zinc-blende GaP [F-43m, No. 216], complex of Te substituting for P and O substituting for P, charge +1, spin 1/2, about C1 symmetry, nucleus: Te with 4 Ga at 2.63 to 2.67 Å, part of the defect, 4.43 Å from the atom with the most spin / PBEsol on HSE06 geometries (remark: this charge is never the stable one) / integrated spin magnetization in the atom's Voronoi volume: 0.012 electrons
hexagonal La2O3, complex of a H interstitial and Ge substituting for La, charge +1, spin 1/2, about Cs symmetry, nucleus: La with 7 O at 2.33 to 2.75 Å and 1 H at 2.88 Å, 4.03 Å from the atom with the most spin, mean of 2 alike / HSE06 (remark: this charge is never the stable one) / integrated spin magnetization in the atom's Voronoi volume: 0.005 electrons / d-orbital spin population in the atom's PAW sphere: 0.002 electrons / f-projected spin magnetization within the atom's PAW sphere: 0.001 electrons
diamond cubic Si [Fd-3m], In on Si's site next to interstitial Ni, charge 0, spin 1/2, about Cs symmetry, nucleus: Si with 1 Ni at 2.27 Å and 4 Si at 2.34 to 2.45 Å, 2.27 Å from the atom with the most spin / DD-PBE0 on HSE06 geometries / integrated spin magnetization in the atom's Voronoi volume: 0.059 electrons
monoclinic ZrO2 [P21/c], F on O's site next to Hf on Zr's site, charge 0, spin 1/2, on the O site with 3 Zr at a mean 2.09 Å, about C1 symmetry, nucleus: Zr with 7 O at 2.04 to 2.28 Å, 3.37 Å from the atom with the most spin / HSE06 / integrated spin magnetization in the atom's Voronoi volume: 0.046 electrons / spin-up minus spin-down s occupation in the atom's PAW sphere: 0.003 electrons / d-orbital spin population in the atom's PAW sphere: 0.032 electrons
baddeleyite-type HfO2, complex of an O-site vacancy and W substituting for Hf, charge +2, spin 1, on the O site with 3 Hf at a mean 2.08 Å, about C1 symmetry, nucleus: Hf with 7 O at 2.04 to 2.23 Å, 3.37 Å from the atom with the most spin / PBEsol on HSE06 geometries / integrated spin magnetization in the atom's Voronoi volume: 0.012 electrons
C [Fd-3m, No. 227], substitutional Li dopant, charge 0, spin 3/2, about C3v symmetry, nucleus: C with 4 C at 1.53 to 1.55 Å, 2.33 Å from the atom with the most spin, mean of 3 alike / r2SCAN on HSE06 geometries / integrated spin magnetization in the atom's Voronoi volume: 0.046 electrons
zinc-blende GaAs, complex of O substituting for As and B substituting for Ga, charge 0, spin 1/2, about C3v symmetry, nucleus: Ga with 4 As at 2.44 to 2.49 Å, 3.9 Å from the atom with the most spin, mean of 6 alike / r2SCAN on HSE06 geometries (remark: this charge is never the stable one) / integrated spin magnetization in the atom's Voronoi volume: 0.007 electrons
cassiterite (SnO2), complex of Zn substituting for Sn and Ta substituting for Sn, charge 0, spin 1/2, about Cs symmetry, nucleus: Sn with 6 O at 2.00 to 2.17 Å, 2.17 Å from the atom with the most spin / DD-PBE0 on HSE06 geometries / integrated spin magnetization in the atom's Voronoi volume: -0.006 electrons
wurtzite GaN, complex of Sc substituting for Ga and Cd substituting for Ga, charge 0, spin 1/2, about Cs symmetry, nucleus: Cd with 4 N at 2.14 to 2.28 Å, part of the defect, 2.28 Å from the atom with the most spin / r2SCAN on HSE06 geometries / integrated spin magnetization in the atom's Voronoi volume: 0.036 electrons
HfZrO4 [Pc], W on Hf's site next to Y on Hf's site, polar orthorhombic phase, Hf and Zr in alternate (001) planes, charge -1, spin 1, about C1 symmetry, nucleus: Zr with 7 O at 2.05 to 2.24 Å, 3.43 Å from the atom with the most spin / HSE06 / integrated spin magnetization in the atom's Voronoi volume: 0.006 electrons / spin-up minus spin-down s occupation in the atom's PAW sphere: 0.003 electrons / d-orbital spin population in the atom's PAW sphere: 0.004 electrons
beta-Ga2O3 [C2/m], Be on Ga's site next to Ti on Ga's site, charge +1, spin 1/2, on the Ga site with 4 O at a mean 1.84 Å and the Ga site with 6 O at a mean 2.00 Å, about Cs symmetry, nucleus: Ti with 6 O at 1.87 to 2.10 Å, part of the defect, 3.51 Å from the atom with the most spin / HSE06 / integrated spin magnetization in the atom's Voronoi volume: -0.001 electrons / d-orbital spin population in the atom's PAW sphere: -0.001 electrons
β-Si3N4 [P63/m], B on Si's site next to Ti on Si's site, charge 0, spin 1/2, about Cs symmetry, nucleus: Si with 4 N at 1.70 to 1.78 Å, 1.78 Å from the atom with the most spin / PBEsol on HSE06 geometries / integrated spin magnetization in the atom's Voronoi volume: 0.005 electrons
4H-SiC [P63mc], F on C's site next to vanadium (V, which isn't a vacancy) on Si's site, 4H polytype, charge -1, spin 3/2, on the hexagonal site of Si and the quasi-cubic site of C, about Cs symmetry, nucleus: Si with 3 C at 1.86 to 1.93 Å, 2.77 Å from the atom with the most spin, mean of 2 alike / PBEsol on HSE06 geometries / integrated spin magnetization in the atom's Voronoi volume: 0.130 electrons
ZrSiO4 [I4_1/amd, No. 141], complex of N substituting for O and N substituting for O, charge +1, spin 1/2, about C1 symmetry, nucleus: Si with 3 O at 1.62 Å and 1 N at 1.77 Å, 2.57 Å from the atom with the most spin / r2SCAN on HSE06 geometries (remark: a lower, rearranged state exists) / integrated spin magnetization in the atom's Voronoi volume: 0.027 electrons
diamond-cubic Ge [Fd-3m, No. 227], substitutional Hg dopant, at the measured lattice, charge 0, spin 1, about C3v symmetry, nucleus: Ge with 4 Ge at 2.43 to 2.46 Å, 3.99 Å from the atom with the most spin, mean of 3 alike / DD-PBE0 on HSE06 geometries (remark: the ground state is unsure; probably depends on the cell's size; sensitive to the k-mesh) / integrated spin magnetization in the atom's Voronoi volume: 0.016 electrons
tetragonal GeO2, Mo substituting for Ge, charge 0, spin 1, about D2h symmetry, nucleus: Mo with 6 O at 1.97 to 1.99 Å, part of the defect and with the most spin / PBEsol on HSE06 geometries / integrated spin magnetization in the atom's Voronoi volume: 1.463 electrons
HfSiO4 [I4_1/amd, No. 141], Sn substituting for Hf, charge -1, spin 1/2, about D2d symmetry, nucleus: Sn with 8 O at 2.20 to 2.40 Å, part of the defect and with the most spin / DD-PBE0 on HSE06 geometries (remark: this charge is never the stable one) / integrated spin magnetization in the atom's Voronoi volume: 0.453 electrons
alpha-Al2O3 [R-3c], Hf on Al's site next to interstitial H, charge +1, spin 1/2, about C1 symmetry, nucleus: Hf with 1 H at 1.92 Å and 6 O at 1.99 to 2.11 Å, part of the defect, 1.92 Å from the atom with the most spin / PBEsol on HSE06 geometries (remark: this charge is never the stable one) / integrated spin magnetization in the atom's Voronoi volume: 0.086 electrons
bixbyite Y2O3, Bi substituting for Y, charge -1, spin 1/2, on the Y site with 6 O at a mean 2.28 Å, about C3 symmetry, nucleus: Y with 6 O at 2.19 to 2.38 Å, 3.56 Å from the atom with the most spin, mean of 3 alike / r2SCAN on HSE06 geometries (remark: this charge is never the stable one) / integrated spin magnetization in the atom's Voronoi volume: 0.002 electrons
zinc-blende Si0.5Ge0.5 [F-43m, No. 216], complex of an O interstitial and P substituting for Ge, an ordered alloy, charge 0, spin 1/2, about Cs symmetry, nucleus: Ge with 4 Si at 2.40 to 2.41 Å, 7.86 Å from the atom with the most spin, mean of 4 alike / PBEsol on HSE06 geometries (remark: this charge is never the stable one; probably depends on the cell's size; sensitive to the k-mesh) / integrated spin magnetization in the atom's Voronoi volume: 0.008 electrons
wurtzite ZnO [P6_3mc, No. 186], complex of Si substituting for Zn and Cu substituting for Zn, charge +2, spin 1/2, about C1 symmetry, nucleus: Cu with 3 O at 1.88 to 1.89 Å, part of the defect and with the most spin / DD-PBE0 on HSE06 geometries / integrated spin magnetization in the atom's Voronoi volume: 0.753 electrons
α-quartz SiO2, complex of Zr substituting for Si and C substituting for O, charge +1, spin 1/2, about C1 symmetry, nucleus: Si with 3 O at 1.60 to 1.72 Å and 1 C at 1.82 Å, 1.82 Å from the atom with the most spin / HSE06 (remark: a lower, rearranged state exists) / integrated spin magnetization in the atom's Voronoi volume: 0.039 electrons / spin-up minus spin-down s occupation in the atom's PAW sphere: -0.003 electrons / spin-up minus spin-down p occupation in the atom's PAW sphere: 0.002 electrons / d-orbital spin population in the atom's PAW sphere: 0.013 electrons